a-InGaZnO (In:Ga:Zn = 1:3:6), O atom (neighbours Ga at 1.85 Å (which has 4 O), Zn at 2.01 Å (4 O), Zn at 2.04 Å (3 O), Zn at 2.29 Å (4 O); 3.11 Å from the defect) at an O vacancy (charge 0; the missing O was bonded to 1 In and 2 Zn; nearest metals Zn at 1.6 Å, Zn at 1.7 Å, In at 1.9 Å, Zn at 3.0 Å and Zn at 3.0 Å), convolved with a 1 eV broadening function, energies calibrated on the observed peak of ZnO by r²SCAN with a full core hole (remark: such values missed their lab check; a learned potential made the glass) → onset of the O K-edge absorption (where the cross-section reaches 0.25 Mb) 532.02 eV, centroid of the O K-edge absorption (over 528 to 548 eV) 538.60 eV, peak energy of the O K-edge absorption (1st of 3 peaks) 534.5 eV, peak energy of the O K-edge absorption (2nd of 3 peaks) 536.2 eV, peak energy of the O K-edge absorption (3rd of 3 peaks) 544.1 eV
a-InGaZnO (In:Ga:Zn = 4:2:3), O atom (neighbours Zn at 2.02 Å (which has 5 O), Zn at 2.04 Å (4 O), In at 2.17 Å (6 O), In at 2.21 Å (5 O)), undefected host, quenched structure no. 3, broadening width 1 eV, energies corrected to reproduce the experimental peak in ZnO by r²SCAN with half a core hole (remark: such values missed their lab check; a learned potential made the glass) → onset of the O K-edge absorption (where the cross-section reaches 0.25 Mb) 531.61 eV, centroid of the O K-edge absorption (over 528 to 548 eV) 538.57 eV, peak energy of the O K-edge absorption (1st of 3 peaks) 533.5 eV, peak energy of the O K-edge absorption (2nd of 3 peaks) 536.7 eV, peak energy of the O K-edge absorption (3rd of 3 peaks) 541.9 eV
amorphous In-Ga-Zn oxide (In:Ga:Zn = 1:1:2), O atom (of a hydroxyl; neighbours Zn at 1.92 Å (which has 4 O), Zn at 2.01 Å (4 O), In at 2.45 Å (6 O); H at 0.988 Å; 0.99 Å from the defect) at interstitial H (charge +1; as a hydroxyl; nearest metals Zn at 2.3 Å, Zn at 2.5 Å, Ga at 2.5 Å, In at 2.9 Å and Ga at 3.0 Å), 1 eV broadening, energy scale calibrated to ZnO's measured peak by LAK with a full core hole on r²SCAN geometries (remark: such values missed their lab check; a learned potential made the glass) → onset of the O K-edge absorption (where the cross-section reaches 0.25 Mb) 533.93 eV, centroid of the O K-edge absorption (over 528 to 548 eV) 539.44 eV, peak energy of the O K-edge absorption (1st of 2 peaks) 539.1 eV, peak energy of the O K-edge absorption (2nd of 2 peaks) 546.7 eV
InGaZnO₄ in the amorphous state, O atom (neighbours Zn at 1.94 Å (which has 4 O), In at 2.14 Å (5 O), In at 2.14 Å (5 O), In at 2.34 Å (7 O)), undefected host, quenched structure no. 7, broadening width 1 eV, energies corrected to reproduce the experimental peak in ZnO by LAK with a full core hole on r²SCAN geometries (remark: such values missed their lab check; a learned potential made the glass) → onset of the O K-edge absorption (where the cross-section reaches 0.25 Mb) 531.58 eV, centroid of the O K-edge absorption (over 528 to 548 eV) 538.23 eV, peak energy of the O K-edge absorption (1st of 3 peaks) 533.8 eV, peak energy of the O K-edge absorption (2nd of 3 peaks) 537.2 eV, peak energy of the O K-edge absorption (3rd of 3 peaks) 539.0 eV
In₂O₃ in the amorphous state, O atom (neighbours In at 2.11 Å (which has 5 O), In at 2.22 Å (6 O), In at 2.23 Å (6 O), In at 2.26 Å (6 O)), undefected host, quenched structure no. 1, broadening width 1 eV, energies corrected to reproduce the experimental peak in ZnO by r²SCAN with half a core hole (remark: such values missed their lab check; a learned potential made the glass) → onset of the O K-edge absorption (where the cross-section reaches 0.25 Mb) 531.24 eV, centroid of the O K-edge absorption (over 528 to 548 eV) 538.41 eV, peak energy of the O K-edge absorption (1st of 2 peaks) 533.0 eV, peak energy of the O K-edge absorption (2nd of 2 peaks) 536.9 eV
a-InGaZnO (In:Ga:Zn = 1:1:4), O atom (neighbours Zn at 1.93 Å (which has 4 O), Zn at 1.95 Å (4 O), Zn at 1.99 Å (4 O), Zn at 2.03 Å (3 O); 2.96 Å from the defect) at an O vacancy (charge 0; the missing O was bonded to 1 In, 1 Ga and 1 Zn; nearest metals In at 1.1 Å, Zn at 1.8 Å, Ga at 2.9 Å, Zn at 3.1 Å and Zn at 3.3 Å), convolved with a 1 eV broadening function, energies calibrated on the observed peak of ZnO by LAK with a full core hole on r²SCAN geometries (remark: such values missed their lab check; a learned potential made the glass) → onset of the O K-edge absorption (where the cross-section reaches 0.25 Mb) 531.83 eV, centroid of the O K-edge absorption (over 528 to 548 eV) 538.46 eV, peak energy of the O K-edge absorption (1st of 2 peaks) 535.4 eV, peak energy of the O K-edge absorption (2nd of 2 peaks) 546.1 eV
a-InGaZnO (In:Ga:Zn = 2:1:2), O atom (neighbours In at 2.07 Å (which has 5 O), In at 2.13 Å (5 O), In at 2.15 Å (5 O), Zn at 2.20 Å (4 O)), undefected host, quenched structure no. 3, broadening width 1 eV, energies corrected to reproduce the experimental peak in ZnO by r²SCAN with half a core hole (remark: such values missed their lab check; a learned potential made the glass) → onset of the O K-edge absorption (where the cross-section reaches 0.25 Mb) 531.44 eV, centroid of the O K-edge absorption (over 528 to 548 eV) 538.47 eV, peak energy of the O K-edge absorption (1st of 3 peaks) 533.3 eV, peak energy of the O K-edge absorption (2nd of 3 peaks) 538.6 eV, peak energy of the O K-edge absorption (3rd of 3 peaks) 541.7 eV
In-Zn-O in the amorphous phase (In:Zn at. ratio 1:3), O atom (neighbours Zn at 1.85 Å (which has 4 O), Zn at 1.86 Å (4 O), In at 2.02 Å (6 O); 3.45 Å from the defect) at an O vacancy (charge +2; the missing O was bonded to 4 Zn; nearest metals Zn at 2.4 Å, Zn at 2.5 Å, Zn at 2.6 Å, Zn at 2.6 Å and Zn at 3.3 Å), convolved with a 1 eV broadening function, energies calibrated on the observed peak of ZnO by r²SCAN with a full core hole (remark: such values missed their lab check; a learned potential made the glass; includes a lasting rearrangement of the glass) → onset of the O K-edge absorption (where the cross-section reaches 0.25 Mb) 531.48 eV, centroid of the O K-edge absorption (over 528 to 548 eV) 538.92 eV, peak energy of the O K-edge absorption (1st of 5 peaks) 533.1 eV, peak energy of the O K-edge absorption (2nd of 5 peaks) 534.4 eV, peak energy of the O K-edge absorption (3rd of 5 peaks) 536.3 eV, peak energy of the O K-edge absorption (4th of 5 peaks) 539.4 eV
a-InGaZnO (In:Ga:Zn = 10:1:1), O atom (of a hydroxyl; neighbours In at 2.29 Å (which has 6 O), In at 2.34 Å (6 O), In at 2.43 Å (6 O); H at 0.974 Å; 0.97 Å from the defect) at interstitial H (charge +1; as a hydroxyl; nearest metals In at 2.6 Å, In at 2.7 Å, In at 2.7 Å, Ga at 2.9 Å and In at 3.0 Å), convolved with a 1 eV broadening function, energies calibrated on the observed peak of ZnO by r²SCAN with a full core hole (remark: such values missed their lab check; a learned potential made the glass) → onset of the O K-edge absorption (where the cross-section reaches 0.25 Mb) 533.32 eV, centroid of the O K-edge absorption (over 528 to 548 eV) 538.92 eV, peak energy of the O K-edge absorption (the only peak) 535.7 eV
a-InGaZnO (In:Ga:Zn = 3:1:1), O atom (of a hydroxyl; neighbours Zn at 2.11 Å (which has 4 O), In at 2.26 Å (6 O), In at 2.28 Å (5 O); H at 0.977 Å; 0.98 Å from the defect) at interstitial H (charge +1; as a hydroxyl; nearest metals In at 2.6 Å, In at 2.7 Å, Zn at 2.9 Å, In at 2.9 Å and In at 3.1 Å), convolved with a 1 eV broadening function, energies calibrated on the observed peak of ZnO by r²SCAN with a full core hole (remark: such values missed their lab check; a learned potential made the glass) → onset of the O K-edge absorption (where the cross-section reaches 0.25 Mb) 533.25 eV, centroid of the O K-edge absorption (over 528 to 548 eV) 539.27 eV, peak energy of the O K-edge absorption (1st of 4 peaks) 535.2 eV, peak energy of the O K-edge absorption (2nd of 4 peaks) 538.2 eV, peak energy of the O K-edge absorption (3rd of 4 peaks) 542.1 eV, peak energy of the O K-edge absorption (4th of 4 peaks) 546.9 eV
amorphous In-Ga-Zn oxide (In:Ga:Zn = 2:1:1), O atom (neighbours Zn at 2.00 Å (which has 3 O), In at 2.06 Å (5 O), In at 2.11 Å (5 O); 2.92 Å from the defect) at an O vacancy (charge 0; the missing O was bonded to 3 In and 1 Zn; nearest metals Zn at 1.8 Å, In at 1.9 Å, In at 2.1 Å, In at 2.2 Å and In at 3.6 Å), 1 eV broadening, energy scale calibrated to ZnO's measured peak by r²SCAN with half a core hole (remark: such values missed their lab check; a learned potential made the glass; includes a lasting rearrangement of the glass) → onset of the O K-edge absorption (where the cross-section reaches 0.25 Mb) 530.53 eV, centroid of the O K-edge absorption (over 528 to 548 eV) 538.59 eV, peak energy of the O K-edge absorption (1st of 3 peaks) 532.9 eV, peak energy of the O K-edge absorption (2nd of 3 peaks) 538.5 eV, peak energy of the O K-edge absorption (3rd of 3 peaks) 545.0 eV
a-InGaZnO (In:Ga:Zn = 1:3:2), random O atom, defect-free by LAK with a full core hole on r²SCAN geometries (remark: such values missed their lab check; a learned potential made the glass) → onset of the O K-edge absorption (where the cross-section reaches 0.25 Mb, with 1 eV broadening, calibrated to ZnO's measured peak, mean over the 3 sites where it's bonded to 2 In and 1 Ga) 531.43 eV, onset of the O K-edge absorption (where the cross-section reaches 0.25 Mb, with 1 eV broadening, calibrated to ZnO's measured peak, mean over the 3 sites where it's bonded to 1 In, 1 Ga and 1 Zn) 531.95 eV, centroid of the O K-edge absorption (over 528 to 548 eV, with 1 eV broadening, calibrated to ZnO's measured peak, mean over 32 sites) 538.63 eV, centroid of the O K-edge absorption (over 528 to 548 eV, with 1 eV broadening, calibrated to ZnO's measured peak, lowest of 32 sites) 538.17 eV, centroid of the O K-edge absorption (over 528 to 548 eV, with 1 eV broadening, calibrated to ZnO's measured peak, highest of 32 sites) 539.31 eV, scatter (1σ) of the centroid of the O K-edge absorption (over 32 sites) 0.26 eV
a-InGaZnO (In:Ga:Zn = 3:1:2), O atom (neighbours Zn at 2.00 Å (which has 4 O), In at 2.15 Å (5 O), In at 2.19 Å (5 O), In at 2.20 Å (6 O)), undefected host, quenched structure no. 2, broadening width 1 eV, energies corrected to reproduce the experimental peak in ZnO by LAK with a full core hole on r²SCAN geometries (remark: such values missed their lab check; a learned potential made the glass) → onset of the O K-edge absorption (where the cross-section reaches 0.25 Mb) 531.88 eV, centroid of the O K-edge absorption (over 528 to 548 eV) 538.26 eV, peak energy of the O K-edge absorption (1st of 2 peaks) 534.0 eV, peak energy of the O K-edge absorption (2nd of 2 peaks) 537.9 eV
amorphous In-Ga-Zn oxide (In:Ga:Zn = 5:1:3), O atom (neighbours Ga at 1.86 Å (which has 4 O), Zn at 1.98 Å (4 O), In at 2.19 Å (6 O), In at 2.21 Å (5 O); 3.99 Å from the defect) at an O vacancy (charge 0; the missing O was bonded to 3 In and 1 Zn; nearest metals In at 1.7 Å, In at 1.9 Å, Zn at 2.2 Å, In at 2.7 Å and In at 3.5 Å), 1 eV broadening, energy scale calibrated to ZnO's measured peak by LAK with a full core hole on r²SCAN geometries (remark: such values missed their lab check; a learned potential made the glass) → onset of the O K-edge absorption (where the cross-section reaches 0.25 Mb) 532.44 eV, centroid of the O K-edge absorption (over 528 to 548 eV) 538.79 eV, peak energy of the O K-edge absorption (1st of 2 peaks) 534.6 eV, peak energy of the O K-edge absorption (2nd of 2 peaks) 543.7 eV
a-InGaZnO (In:Ga:Zn = 5:1:6), O atom (of a hydroxyl; neighbours Ga at 2.05 Å (which has 5 O), Zn at 2.12 Å (5 O), In at 2.22 Å (5 O); H at 0.984 Å; 0.98 Å from the defect) at interstitial H (charge +1; as a hydroxyl; nearest metals Zn at 2.6 Å, Ga at 2.7 Å, Zn at 2.8 Å, Zn at 2.8 Å and In at 2.9 Å), convolved with a 1 eV broadening function, energies calibrated on the observed peak of ZnO by LAK with a full core hole on r²SCAN geometries (remark: such values missed their lab check; a learned potential made the glass) → onset of the O K-edge absorption (where the cross-section reaches 0.25 Mb) 533.66 eV, centroid of the O K-edge absorption (over 528 to 548 eV) 539.43 eV, peak energy of the O K-edge absorption (1st of 3 peaks) 536.5 eV, peak energy of the O K-edge absorption (2nd of 3 peaks) 538.3 eV, peak energy of the O K-edge absorption (3rd of 3 peaks) 544.3 eV
In-Zn-O in the amorphous phase (In:Zn at. ratio 1:1), O atom (neighbours Zn at 1.91 Å (which has 4 O), Zn at 2.02 Å (5 O), Zn at 2.06 Å (4 O), In at 2.23 Å (6 O)), undefected host, quenched structure no. 4, broadening width 1 eV, energies corrected to reproduce the experimental peak in ZnO by r²SCAN with a full core hole (remark: such values missed their lab check; a learned potential made the glass) → onset of the O K-edge absorption (where the cross-section reaches 0.25 Mb) 531.73 eV, centroid of the O K-edge absorption (over 528 to 548 eV) 538.51 eV, peak energy of the O K-edge absorption (1st of 2 peaks) 534.7 eV, peak energy of the O K-edge absorption (2nd of 2 peaks) 543.8 eV
Ga₂O₃ in the amorphous state, O atom (neighbours Ga at 1.88 Å (which has 5 O), Ga at 1.92 Å (4 O), Ga at 1.99 Å (6 O)), undefected host, quenched structure no. 4, broadening width 1 eV, energies corrected to reproduce the experimental peak in ZnO by r²SCAN with a full core hole (remark: such values missed their lab check; a learned potential made the glass) → onset of the O K-edge absorption (where the cross-section reaches 0.25 Mb) 532.55 eV, centroid of the O K-edge absorption (over 528 to 548 eV) 539.09 eV, peak energy of the O K-edge absorption (1st of 3 peaks) 535.1 eV, peak energy of the O K-edge absorption (2nd of 3 peaks) 538.3 eV, peak energy of the O K-edge absorption (3rd of 3 peaks) 547.0 eV
In-Ga-O in the amorphous phase (In:Ga at. ratio 1:1), O atom (neighbours Ga at 1.83 Å (which has 4 O), Ga at 1.83 Å (4 O), In at 2.27 Å (6 O)), undefected host, quenched structure no. 3, broadening width 1 eV, energies corrected to reproduce the experimental peak in ZnO by r²SCAN with half a core hole (remark: such values missed their lab check; a learned potential made the glass) → onset of the O K-edge absorption (where the cross-section reaches 0.25 Mb) 532.26 eV, centroid of the O K-edge absorption (over 528 to 548 eV) 539.03 eV, peak energy of the O K-edge absorption (1st of 4 peaks) 535.3 eV, peak energy of the O K-edge absorption (2nd of 4 peaks) 537.0 eV, peak energy of the O K-edge absorption (3rd of 4 peaks) 540.0 eV, peak energy of the O K-edge absorption (4th of 4 peaks) 544.7 eV
a-InGaZnO (In:Ga:Zn = 4:1:1), O atom (neighbours Ga at 1.86 Å (which has 4 O), Zn at 2.03 Å (4 O), Zn at 2.07 Å (4 O), In at 2.30 Å (4 O); 2.62 Å from the defect) at an O vacancy (charge 0; the missing O was bonded to 1 In, 1 Ga and 2 Zn; nearest metals Ga at 1.6 Å, In at 1.7 Å, Zn at 2.4 Å, Zn at 2.5 Å and Zn at 3.5 Å), convolved with a 1 eV broadening function, energies calibrated on the observed peak of ZnO by LAK with a full core hole on r²SCAN geometries (remark: such values missed their lab check; a learned potential made the glass) → onset of the O K-edge absorption (where the cross-section reaches 0.25 Mb) 532.25 eV, centroid of the O K-edge absorption (over 528 to 548 eV) 538.40 eV, peak energy of the O K-edge absorption (1st of 2 peaks) 533.9 eV, peak energy of the O K-edge absorption (2nd of 2 peaks) 535.8 eV
amorphous In-Ga oxide (In:Ga = 3:1), O atom (neighbours Ga at 1.82 Å (which has 4 O), In at 2.19 Å (6 O), In at 2.31 Å (6 O), In at 2.41 Å (6 O)), defect-free, quenched sample 3, 1 eV broadening, energy scale calibrated to ZnO's measured peak by r²SCAN with a full core hole (remark: such values missed their lab check; a learned potential made the glass) → onset of the O K-edge absorption (where the cross-section reaches 0.25 Mb) 532.27 eV, centroid of the O K-edge absorption (over 528 to 548 eV) 538.09 eV, peak energy of the O K-edge absorption (1st of 4 peaks) 534.0 eV, peak energy of the O K-edge absorption (2nd of 4 peaks) 536.3 eV, peak energy of the O K-edge absorption (3rd of 4 peaks) 538.8 eV, peak energy of the O K-edge absorption (4th of 4 peaks) 541.1 eV